First-principles data

monoclinic Tl₂PbNiO₆ (space group C2, No. 5) was studied in r²SCAN+U, where its Ni–O nearest-neighbor distance equals 2.00 Å, its Tl–O nearest-neighbor distance equals 2.11 Å and its Pb–O nearest-neighbor distance equals 2.14 Å. monoclinic EuAsO₃ (space group P2₁/m, No. 11) was studied in DFT (r2SCAN), where its As–O nearest-neighbor distance equals 1.76 Å and its Eu–O nearest-neighbor distance equals 2.49 Å.